Computed values

| Formula | Space group | Method | Density of states N(E) averaged over approximately E_F ± 0.2 eV [states/eV per atom] | ⟨v_F⟩ [10⁵ m/s] |
|---|---|---|---|---|
| WVB2 | Pmm2 | DFT (PBE) | 0.586 | 3.904 |